crystal & symmetry & functional & optical refractive index & birefringence Δn & observed \\
\hline
Pb$_3$MgNb$_2$O$_9$ & P$\bar{3}$m1, trigonal & r2SCAN, of the electrons alone, at long wavelengths & 2.460 & 0.072 & Pb3MgNb2O9 (Pm-3m): refractive index = 2.56 (single crystal, at 630 nm, 298 K, zero electric field) \\
CaRe$_2$O$_8$ & P$\bar{3}$m1, trigonal & r2SCAN, of the electrons alone, at long wavelengths & 1.587 & 0.034 & - \\
Na$_2$MgF$_4$ & Cmmm, orthorhombic & r2SCAN, of the electrons alone, at long wavelengths & 1.317 & 0.020 & - \\
PbGe2Br3Cl3 & P1 & r2SCAN, of the electrons alone, at long wavelengths & 2.109 & 0.359 & - \\
NaCl-type SrO & - & r2SCAN, of the electrons alone, at long wavelengths & 1.880 & 0.000 & refractive index = 1.87 (at 589.3 nm, 293 K) \\
SrIF & P6$_3$/mmc, hexagonal & r2SCAN, of the electrons alone, at long wavelengths & 1.844 & 0.008 & - \\
NaLi2BN2 & I4/mmm & PBEsol, of the electrons alone, at long wavelengths & 1.863 & 0.252 & - \\
Na$_2$HfF$_6$ & P4$_2$/mnm, tetragonal & r2SCAN, of the electrons alone, at long wavelengths & 1.395 & 0.013 & - \\
TlCaF$_3$ & Pm$\bar{3}$m, cubic & r2SCAN, of the electrons alone, at long wavelengths & 1.671 & 0.000 & - \\
Ca2MgWO6 & R3 & PBEsol, of the electrons alone, at long wavelengths & 2.101 & 0.017 & - \\
TlNbO$_3$ & Fd$\bar{3}$m, cubic & r2SCAN, of the electrons alone, at long wavelengths & 2.650 & 0.000 & - \\
GaAlV$_2$O$_8$ & Cm, monoclinic & PBE, of the electrons alone, at long wavelengths & 2.280 & 0.388 & - \\
TlBF$_4$ & I4$_1$/amd, tetragonal & r2SCAN, of the electrons alone, at long wavelengths & 1.478 & 0.036 & - \\
LiInS$_2$ & Pna2$_1$, orthorhombic & r2SCAN, of the electrons alone, at long wavelengths & 2.142 & 0.043 & refractive index = 2.0609 (at 10600 nm, greatest principal value) \\
CsCdNbTe$_4$ & I$\bar{4}$, tetragonal & r2SCAN, of the electrons alone, at long wavelengths & 2.475 & 0.229 & - \\
Ag$_4$Hf$_3$S$_8$ & P4$_3$32, cubic & r2SCAN, of the electrons alone, at long wavelengths & 2.848 & 0.000 & - \\
ZrVO3(PO4) & P-3 & r2SCAN, of the electrons alone, at long wavelengths & 1.772 & 0.002 & - \\
Y$_3$O$_4$Br & R$\bar{3}$m, rhombohedral & r2SCAN, of the electrons alone, at long wavelengths & 1.991 & 0.047 & - \\
Na2GaAlSi2O8 & P-4 & r2SCAN, of the electrons alone, at long wavelengths & 1.554 & 0.016 & - \\
SnP$_2$S$_6$ & C2, monoclinic & r2SCAN, of the electrons alone, at long wavelengths & 2.459 & 0.459 & - \\
NaMgPO$_4$ & I$\bar{4}$, tetragonal & r2SCAN, of the electrons alone, at long wavelengths & 1.487 & 0.012 & - \\
LuZnF$_5$ & Cm, monoclinic & r2SCAN, of the electrons alone, at long wavelengths & 1.513 & 0.029 & - \\
NaHF$_2$ & I4/mcm, tetragonal & r2SCAN, of the electrons alone, at long wavelengths & 1.359 & 0.040 & NaHF2 (R-3m): refractive index = 1.26 (at 589 nm, middle principal value) \\
GeSi$_2$O$_6$ & C2, monoclinic & r2SCAN, of the electrons alone, at long wavelengths & 1.595 & 0.018 & - \\